Within CCSD(T)//ωB97X-D3(BJ), the gas-phase electron-impact dissociative ionization ZnCl2(NH3) + e⁻ → Cl⁺ + ZnCl(NH3) + 2e⁻ (remark: not checked against measurements) is found to have a reaction threshold energy from thermochemistry at 0 K of 17.61 eV.
the gas-phase dissociative ionization e⁻ + AsH2(SiH3) → AsH2⁺ + SiH3 + 2 e⁻ was studied in r²SCAN-D4//ωB97X-D3(BJ) (remark: not checked against measurements), where its reaction threshold energy from thermochemistry at 0 K equals 12.29 eV.